Computed values

Q: What does DFT (r2SCAN) give for Pb2O3 (space group P21/c, No. 14) (at p = 4 GPa)?
A: The maximum first-shell Pb–neighbour separation r_max is 2.942 Å and the volume change is -4.357 %.

Task: estimate the DFT (r2SCAN) result for SnPb5S2Te4 (space group Pm, No. 6) ((100) biaxial strain, ε = -1.2%).
Answer: maximum first-shell Pb–neighbour separation r_max 3.496 Å and lattice strain perpendicular to the (100) planes 1.456 %